DFT results

rVV10 gives neutral antisite Ge on the S sublattice in Ni5GeS2 (space group I4/mmm) (cell size N_atoms = 32) a density of states within about 0.4 eV of the Fermi level of 0.602 states/eV per atom.
PBEsol predicts that Ru2Rh2Co (space group Immm) has a density of states within about 0.4 eV of the Fermi level of 1.167 states/eV per atom, a spin polarisation near the Fermi level of -2.02 % and a largest spin moment on one atom of 0.931 μB.
PBEsol predicts that SrZn2Al6 (space group P4/mmm) (remark: doubtful) has a density of states within about 0.4 eV of the Fermi level of 0.417 states/eV per atom.
TM predicts that neutral antisite Mg on the In sublattice in Mg9In2Al (space group P4/mmm) (cell size N_atoms = 48) has a density of states within about 0.4 eV of the Fermi level of 0.406 states/eV per atom.
vdW-DF3-opt2 gives Nb2W2STe7 (space group P3m1) a density of states within about 0.4 eV of the Fermi level of 0.504 states/eV per atom.
HSE12s gives a neutral Ge interstitial in Co3NiGe8 (space group C2) (36-atom cell) a density of states within about 0.4 eV of the Fermi level of 0.222 states/eV per atom.
LDA predicts that Nb2IrPdSi2 (space group Pmc21) has a density of states within about 0.4 eV of the Fermi level of 0.508 states/eV per atom.
HSE06 gives Zr5Ge3N (space group P63/mcm) a density of states within about 0.4 eV of the Fermi level of 0.346 states/eV per atom.